LDA run on Cr2ZrS4 in C2/m, no. 12, (001)-oriented surface, 5.4 Å film (remark: doubtful: it includes the strain energy of another functional's geometry) finished: surface energy = 0.51 J/m^2
PBEsol run on Ag2Ga2Se3Po in C2, no. 5, neutral missing polonium atom, 32-atom cell, from the pure elements finished: energy of formation = 1.20 eV
r²SCAN run on ordered Hf0.5Ti0.5Nb2Ga3 in C2/m, no. 12 finished: volume = 16.5 A^3/atom
HSE06 run on Y6GaAs2 in P-62m, no. 189 finished: electronic density of states near the Fermi level (within about 0.2 eV) = 0.860 states/eV per atom
r2SCAN+D3(BJ)-ATM run on VRu2Zn in Fm-3m, no. 225, neutral antisite ruthenium on the zinc sublattice, 32-atom cell, from the pure elements finished: energy of formation = 0.98 eV
r²SCAN run on Ti4W in P21/m, no. 11, (010)-oriented surface, 9.1 Å film finished: workfunction = 4.42 eV
LDA run on Ti3In in I4/mmm, no. 139, (100)-oriented surface, 4.0 Å film finished: calculated VBM–CBM gap = 0.00 eV
HSE06 run on Fr2PdBr6 in Fm-3m, (111) surface, 18.6 Å film finished: CBM depth below vacuum = 4.82 eV
MACE-MPA-0+D3(BJ) (machine-learned potential) run on ordered W0.6Mo0.4SSe in Cm, no. 8 (remark: without LO-TO splitting) finished: maximum zone-center phonon frequency (no LO-TO splitting) = 424 cm^-1
PBEsol run on Cd2HgSeTe2 in P3m1, no. 156, chlorine incorporated on the selenium sublattice (site 1 of 2), 1 in 6 finished: substitution energy E_sub = 0.22 eV
PET-MAD-S 1.6 (machine-learned potential) run on Ti2TaAl9 in C2/m, no. 12, (100)-oriented surface, 20.5 Å film finished: surface energy = 1.65 J/m^2
r²SCAN run on alpha-UO3 in P-3m1, (10-10) surface, 19.5 Å film finished: surface energy = 0.73 J/m^2
AM05 run on ordered WAl0.25In0.75O4 in P-1, no. 2 finished: electronic density of states near the Fermi level (within about 0.4 eV) = 0.413 states/eV per atom
optB88-vdW run on In5N2P3 in Cm, no. 8, (010)-oriented surface, 7.8 Å film (remark: doubtful: it includes the strain energy of another functional's geometry) finished: surface energy = 0.82 J/m^2
HSE06 run on Sc5PSe4 in I4/m, (100) surface, 12.8 Å film (remark: doubtful: it includes the strain energy of another functional's geometry) finished: surface energy = 0.92 J/m^2
WC run on Cr3Si-type Nb3Pt, zinc incorporated on the platinum sublattice, 1 in 8 finished: electronic density of states near the Fermi level (within about 0.4 eV) = 1.029 states/eV per atom
PET-OMat-S (machine-learned potential) run on Mg3CuAl3Ge2 in P-62m, (10-10) surface, 5.8 Å film finished: surface energy = 0.82 J/m^2
PBEsol run on Rb2HgO2 in I4/mmm, no. 139, (110)-oriented surface, 11.6 Å film finished: ionisation energy = 3.87 eV
MACE-MPA-0 (machine-learned potential) run on Ti5Si in R32 finished: formation energy = -0.27 eV per atom
PET-MAD-S 1.6 (machine-learned potential) run on TiNb2Ru3 in P4/mmm finished: volume = 15.5 A^3/atom
LDA run on ScTi5N6 in C2/m, no. 12 finished: electronic density of states near the Fermi level (within about 0.4 eV) = 0.388 states/eV per atom
r²SCAN run on Ta2CoRu3 in R-3m, no. 166 (remark: doubtful: it includes the strain energy of another functional's geometry) finished: mixing energy relative to TaCo2 and TaRu2 in the Fd-3m structure = -3.447 meV atom⁻¹
PET-OMat-S (machine-learned potential) run on KAuCl4 in P21/c, (001) surface, 6.0 Å film finished: surface energy = 0.05 J/m^2
r²SCAN run on SrPdRuGe2 in I-4m2, (100) surface, 8.4 Å film finished: electronic density of states near the Fermi level (within about 0.2 eV) = 0.424 states/eV per atom